First-principles data

Fe2Pd6Ag (space group C2/m), (0 0 1) facet, 7.6 Å film by HSE12s => theoretical electronic band gap 0.00 eV
TiRu2Ge (space group Fm-3m) by r2SCAN meta-GGA (remark: doubtful: the gap is so narrow that the bands may be crossed or inverted) => theoretical electronic band gap 0.07 eV
LaGa2Ge2 (space group P-3m1), (11-20) facet, 6.6 Å film by DFT (PBEsol) => theoretical electronic band gap 0.00 eV
GeSi2 (space group I41/amd) by HSE12s => theoretical electronic band gap 1.04 eV